Computed values

formula	symmetry	theory	result
TiMnAu₄	P4/mmm	r2SCAN	reflectivity for light of wavelength 450 nm 48 %; reflectivity for light of wavelength 550 nm 48 %; reflectivity for light of wavelength 633 nm 47 %; reflectivity for light of wavelength 650 nm 47 %
K₃Na₂HgF₉	P3̄m1	r2SCAN	net spin moment 0.13 μ_B/atom